Calculated properties

Within HSE06, the (010) surface of LaPd8In2 (space group P-1) (18.5 Å film) is found to have a density of states within about 0.2 eV of the Fermi energy of 0.313 states/eV per atom.
Within r2SCAN, monoclinic Y6BiSe5 (space group C2/m) is found to have a length of lattice vector a of 7.161 Å, a lattice parameter b of 12.44 Å and a cell parameter along the c axis of 7.195 Å.
Within HSE06, the (110) face of monoclinic Ba2Ca3Ag2 (space group C2/m) (8.4 Å film) is found to have a theoretical E_gap of 0.00 eV.
Ti8Si2C3N3 (space group P-3m1) was studied in r²SCAN+SOC, where its density of states within about 0.4 eV of the Fermi energy equals 0.309 states/eV per atom.
Within HSE06+D3, rhombohedral H6SeSBr2 (space group R3m) is found to have a volumetric mass density of 2.789 g/cm3, a mean nearest-neighbour distance of 1.608 Å, a length of lattice vector a of 5.549 Å, a cell parameter along the c axis of 18.55 Å, an avg. distance from S to its 3 NNs of 1.383 Å and an avg. distance from Se to its 3 NNs of 1.513 Å.
Within MEAM (force field), the (10-10) face of hexagonal PdCu3 (space group P63/mmc) (9.0 Å film) is found to have a surface energy of 1.54 J/m2.
A (001) film of CuSn2 (about 12 Å thick, with Sb for the outermost Sn) was studied in r2SCAN, where its theoretical E_gap equals 0.00 eV.
triclinic TlCr5Se8 (space group P-1) was studied in PBEsol, where its maximum local spin moment equals 2.900 μB.